A surface O atom (bonded to Hf, and to Ta of the adsorbate; accepting an H bond from O; 0.3 Å below the adsorbate-free surface's top heavy atom) beside the adsorbed product of the step O-H* + Ta(NMe2)5 → O-Ta(NMe2)4* + HNMe2 on hydroxylated monoclinic HfO2(-111), with 2.3 terminal OH, 2.3 bridging OH and 2.3 H2O per nm² (coverage 0.76 per nm²) was studied in r2SCAN ΔSCF on r2SCAN+rVV10 geometries (remark: its lab check passed, but had no case like this; the product may have lower forms), where its binding energy Eb of the oxygen 1s level with respect to the vacuum level of the surface without adsorbates (calibrated to one measured line) equals 534.79 eV, its EB(O 1s) − EB(substrate O 1s) equals 0.05 eV, its O 1s BE shift from the substrate line (initial-state part only) equals 0.19 eV and its final-state contribution to the O 1s core-level shift relative to the substrate peak equals -0.14 eV.